aqueous-phase [Ce(C3H6NO2)(H2O)7]2+, capped square antiprismatic, doublet, ligand bound by 1 amine N and 1 carboxyl O; ligand, in any protonation state: L-alaninate
functional: B3LYP-D4/C-PCM with no outer waters
Ce–O(carboxyl) distance: 2.436 Å
Ce–N coordination bond length for the ligand's amine group: 2.651 Å
minimum Ce–O(H2O) bond distance: 2.596 Å
largest Ce–Ow bond distance: 2.656 Å